crystal	system	theory	remark	Bader charge of C (ground state) [e]	Bader charge of C (with the core hole, counting its charge) [e]	adsorbate's gain of Bader electrons with the core hole (which overstates the charge transfer)	range of the initial-state C 1s shifts over the like atoms (highest less lowest) [eV]
OH-terminated α-cristobalite SiO2(101) bearing 4.9 single Si–OH groups per square nanometer	C atom (bonded to H, 2 C and Mg; one of 7 alike) of intact adsorbed MgCp2, at a coverage of 0.61/nm²	r2SCAN on r2SCAN+rVV10 geometries	partly dissociated, with a bond stretched by over 18%	-0.23	-1.30	0.06	0.28